A C atom (bonded to 1 C at 1.67 Å and 3 Si at 1.89 to 1.92 Å; 0.0 Å from the defect's centre; at the interface at the Si face (0001) of 4H-SiC) at a C dangling bond (backed by three Si, a C adatom over a second-layer C) (charge +1; at the interface at the Si face (0001) of 4H-SiC) in a stack of N-incorporated SiO2 on the polar surfaces of 4H-SiC was studied in DFT-HSE06 (remark: one small model of the interface), where its intrinsic-atomic-orbital (IAO) charge of C (ground state) equals -0.65 e.